Calculated properties

RPBE + transition-state theory with r2SCAN vibrations predicts that Al2Ca (Fd-3m) (0.2 atomic percent excess aluminum) (remark: the same calculation in r2SCAN missed its lab check on diffusion in compounds; a lower path may exist) has an activation energy for net-transport (non-tracer) diffusion of whole formula units at 300 °C of 2.16 eV, a lg(D/(cm²/s)) for net, non-tracer transport of entire formula units, T = 100 °C of -27.5, a lg(D/(cm²/s)) for net, non-tracer transport of entire formula units, T = 300 °C of -19.8 and a lg(D/(cm²/s)) for net, non-tracer transport of entire formula units, T = 400 °C of -16.8. r2SCAN + transition-state theory with r2SCAN vibrations predicts that TiSi (titanium monosilicide) (Pnma) (0.2 atomic percent excess silicon) (remark: this method missed its lab check on diffusion in compounds; leaves out a mechanism that could be faster; a lower path may exist) has a local Arrhenius slope −kB ∂ln D/∂(1/T) at 300 °C for net-transport, non-tracer D of whole formula units along c of 4.05 eV, a log10 Dc of whole formula units (Dc in cm²/s, net transport along c, not tracer) at 100 °C of -56.3, a log10 Dc of whole formula units (Dc in cm²/s, net transport along c, not tracer) at 300 °C of -37.3, a log10 Dc of whole formula units (Dc in cm²/s, net transport along c, not tracer) at 400 °C of -32.0, a D0 for net transport of whole formula units (not tracer), ∥ c of 0.02 cm²/s and a ΔV* of the net-transport diffusivity of whole formula units (not tracer), along c of 0.87 atomic volumes. RPBE + transition-state theory with r2SCAN vibrations predicts that Ru2Si (Pnma) (0.2 atomic percent excess silicon) (remark: the same calculation in r2SCAN missed its lab check on diffusion in compounds; a lower path may exist) has a diffusion activation energy Q in the b direction at 300 °C for net transport of entire formula units (not tracer diffusion) of 2.40 eV, a base-10 logarithm of the formula-unit diffusion coefficient for net, non-tracer transport along [010], in cm²/s, at 100 °C of -35.3, a base-10 logarithm of the formula-unit diffusion coefficient for net, non-tracer transport along [010], in cm²/s, at 300 °C of -23.8 and a base-10 logarithm of the formula-unit diffusion coefficient for net, non-tracer transport along [010], in cm²/s, at 400 °C of -20.8. RPBE + transition-state theory with r2SCAN vibrations predicts that Ni5Al3 (Cmmm) (Ni content 0.2 at.% above stoichiometry, b axis longer than a) (remark: the same calculation in r2SCAN missed its lab check on diffusion in compounds; a lower path may exist) has a diffusion activation energy Q in the b direction at 300 °C for net transport of entire formula units (not tracer diffusion) of 3.00 eV, a base-10 logarithm of the formula-unit diffusion coefficient for net, non-tracer transport along [010], in cm²/s, at 100 °C of -41.2, a base-10 logarithm of the formula-unit diffusion coefficient for net, non-tracer transport along [010], in cm²/s, at 300 °C of -27.2 and a base-10 logarithm of the formula-unit diffusion coefficient for net, non-tracer transport along [010], in cm²/s, at 400 °C of -23.2. PBEsol + transition-state theory with r2SCAN vibrations gives ZrAl (Cmcm) (0.2 at.% excess Al) (remark: the same calculation in r2SCAN missed its lab check on diffusion in compounds; a lower path may exist) a local Arrhenius slope −kB ∂ln D/∂(1/T) at 300 °C for net-transport, non-tracer D of whole formula units along c of 3.69 eV, a log10 Dc of whole formula units (Dc in cm²/s, net transport along c, not tracer) at 100 °C of -52.2, a log10 Dc of whole formula units (Dc in cm²/s, net transport along c, not tracer) at 300 °C of -35.2 and a log10 Dc of whole formula units (Dc in cm²/s, net transport along c, not tracer) at 400 °C of -30.3. PBEsol + transition-state theory with r2SCAN vibrations gives Al2Ti (Cmmm) (Ti content 0.2 at.% above stoichiometry, b axis longer than a) (remark: the same calculation in r2SCAN missed its lab check on diffusion in compounds; a lower path may exist) an Arrhenius activation energy of the a-axis mass-transport diffusion coefficient of complete formula units (not a tracer coefficient) at 300 °C of 2.47 eV, a log10 of the mass-transport (not tracer) diffusion coefficient of whole formula units in cm²/s at 100 °C along the a axis of -37.3, a log10 of the mass-transport (not tracer) diffusion coefficient of whole formula units in cm²/s at 300 °C along the a axis of -25.6 and a log10 of the mass-transport (not tracer) diffusion coefficient of whole formula units in cm²/s at 400 °C along the a axis of -22.4. RPBE + transition-state theory with r2SCAN vibrations gives Rh2Si (Pnma) (0.2 at.% excess Si) (remark: the same calculation in r2SCAN missed its lab check on diffusion in compounds; a lower path may exist) a local Arrhenius slope −kB ∂ln D/∂(1/T) at 300 °C for net-transport, non-tracer D of whole formula units along c of 1.87 eV, a log10 Dc of whole formula units (Dc in cm²/s, net transport along c, not tracer) at 100 °C of -27.9, a log10 Dc of whole formula units (Dc in cm²/s, net transport along c, not tracer) at 300 °C of -19.1 and a log10 Dc of whole formula units (Dc in cm²/s, net transport along c, not tracer) at 400 °C of -16.6. r2SCAN + transition-state theory with r2SCAN vibrations gives ScSi (scandium monosilicide) (Cmcm) (0.2 atomic percent excess silicon) (remark: this method missed its lab check on diffusion in compounds; a lower path may exist) an Arrhenius activation energy of the a-axis mass-transport diffusion coefficient of complete formula units (not a tracer coefficient) at 300 °C of 2.87 eV, a log10 of the mass-transport (not tracer) diffusion coefficient of whole formula units in cm²/s at 100 °C along the a axis of -42.0, a log10 of the mass-transport (not tracer) diffusion coefficient of whole formula units in cm²/s at 300 °C along the a axis of -28.5, a log10 of the mass-transport (not tracer) diffusion coefficient of whole formula units in cm²/s at 400 °C along the a axis of -24.7, an a-axis Arrhenius prefactor of the formula-unit diffusivity for net mass transport, non-tracer of 0.0006 cm²/s and an activation volume for net-transport (non-tracer) diffusion of whole formula units along the a axis of 1.24 atomic volumes. r2SCAN + transition-state theory with r2SCAN vibrations predicts that HfSi (hafnium monosilicide) (Pnma) (0.2 atomic percent excess hafnium) (remark: this method missed its lab check on diffusion in compounds; a lower path may exist) has a diffusion activation energy Q in the b direction at 300 °C for net transport of entire formula units (not tracer diffusion) of 1.93 eV, a base-10 logarithm of the formula-unit diffusion coefficient for net, non-tracer transport along [010], in cm²/s, at 100 °C of -31.6, a base-10 logarithm of the formula-unit diffusion coefficient for net, non-tracer transport along [010], in cm²/s, at 300 °C of -22.4, a base-10 logarithm of the formula-unit diffusion coefficient for net, non-tracer transport along [010], in cm²/s, at 400 °C of -19.9, a pre-exponential factor of the net-transport (non-tracer) diffusion coefficient of whole formula units along the b axis of 3e-06 cm²/s and a ΔV* of the net-transport diffusivity of whole formula units (not tracer), along b of 0.23 atomic volumes. PBEsol + transition-state theory with r2SCAN vibrations predicts that Cu3Al (Pmmn) (stoichiometric, a < b) (remark: the same calculation in r2SCAN missed its lab check on diffusion in compounds; leaves out a mechanism that could be faster; a lower path may exist) has a diffusion activation energy Q in the b direction at 300 °C for net transport of entire formula units (not tracer diffusion) of 2.16 eV, a base-10 logarithm of the formula-unit diffusion coefficient for net, non-tracer transport along [010], in cm²/s, at 100 °C of -30.0, a base-10 logarithm of the formula-unit diffusion coefficient for net, non-tracer transport along [010], in cm²/s, at 300 °C of -19.8 and a base-10 logarithm of the formula-unit diffusion coefficient for net, non-tracer transport along [010], in cm²/s, at 400 °C of -17.0. RPBE + transition-state theory with r2SCAN vibrations predicts that NiSi (nickel monosilicide) (Pnma) (no deviation from stoichiometry) (remark: the same calculation in r2SCAN missed its lab check on diffusion in compounds; a lower path may exist) has a diffusion activation energy Q in the b direction at 300 °C for net transport of entire formula units (not tracer diffusion) of 3.01 eV, a base-10 logarithm of the formula-unit diffusion coefficient for net, non-tracer transport along [010], in cm²/s, at 100 °C of -39.9, a base-10 logarithm of the formula-unit diffusion coefficient for net, non-tracer transport along [010], in cm²/s, at 300 °C of -25.8 and a base-10 logarithm of the formula-unit diffusion coefficient for net, non-tracer transport along [010], in cm²/s, at 400 °C of -21.8. PBEsol + transition-state theory with r2SCAN vibrations gives AuAl (P2_1/m) (at stoichiometry, unit cell with monoclinic angle β = 92°) (remark: the same calculation in r2SCAN missed its lab check on diffusion in compounds; a lower path may exist) a diffusion activation energy Q in the b direction at 300 °C for net transport of entire formula units (not tracer diffusion) of 1.76 eV, a base-10 logarithm of the formula-unit diffusion coefficient for net, non-tracer transport along [010], in cm²/s, at 100 °C of -25.3, a base-10 logarithm of the formula-unit diffusion coefficient for net, non-tracer transport along [010], in cm²/s, at 300 °C of -17.1 and a base-10 logarithm of the formula-unit diffusion coefficient for net, non-tracer transport along [010], in cm²/s, at 400 °C of -14.8. r2SCAN + transition-state theory with r2SCAN vibrations gives Cu2Al3 (P-3m1) (0.2 atomic percent excess copper) (remark: this method missed its lab check on diffusion in compounds; a lower path may exist) a local Arrhenius slope −kB ∂ln D/∂(1/T) at 300 °C for net-transport, non-tracer D of whole formula units within the basal plane of 1.54 eV, a log10 of the mass-transport (not tracer) diffusion coefficient of whole formula units in cm²/s at 100 °C in the basal plane of -21.4, a log10 of the mass-transport (not tracer) diffusion coefficient of whole formula units in cm²/s at 300 °C in the basal plane of -14.2, a log10 of the mass-transport (not tracer) diffusion coefficient of whole formula units in cm²/s at 400 °C in the basal plane of -12.2, a frequency factor for net diffusion of entire formula units perpendicular to the c axis (not tracer diffusion) of 0.2 cm²/s and an activation volume of the effective mass-transport diffusion coefficient of complete formula units, non-tracer, ⊥ c of 0.98 atomic volumes. r2SCAN + transition-state theory with r2SCAN vibrations gives Mo5Si3 (I4/mcm) (0.2 at.% excess Mo) (remark: this method missed its lab check on diffusion in compounds; a lower path may exist) a local Arrhenius slope −kB ∂ln D/∂(1/T) at 300 °C for net-transport, non-tracer D of whole formula units within the basal plane of 5.35 eV, a log10 of the mass-transport (not tracer) diffusion coefficient of whole formula units in cm²/s at 100 °C in the basal plane of -72.2, a log10 of the mass-transport (not tracer) diffusion coefficient of whole formula units in cm²/s at 300 °C in the basal plane of -47.0, a log10 of the mass-transport (not tracer) diffusion coefficient of whole formula units in cm²/s at 400 °C in the basal plane of -40.0, a frequency factor for net diffusion of entire formula units perpendicular to the c axis (not tracer diffusion) of 1 cm²/s and an activation volume of the effective mass-transport diffusion coefficient of complete formula units, non-tracer, ⊥ c of 1.24 atomic volumes. r2SCAN + transition-state theory with r2SCAN vibrations predicts that YSi (Cmcm) (0.2 at.% excess Y) (remark: this method missed its lab check on diffusion in compounds; a lower path may exist) has a diffusion activation energy Q in the b direction at 300 °C for net transport of entire formula units (not tracer diffusion) of 4.63 eV, a base-10 logarithm of the formula-unit diffusion coefficient for net, non-tracer transport along [010], in cm²/s, at 100 °C of -62.8, a base-10 logarithm of the formula-unit diffusion coefficient for net, non-tracer transport along [010], in cm²/s, at 300 °C of -41.0, a base-10 logarithm of the formula-unit diffusion coefficient for net, non-tracer transport along [010], in cm²/s, at 400 °C of -35.0, a pre-exponential factor of the net-transport (non-tracer) diffusion coefficient of whole formula units along the b axis of 0.5 cm²/s and a ΔV* of the net-transport diffusivity of whole formula units (not tracer), along b of 1.43 atomic volumes.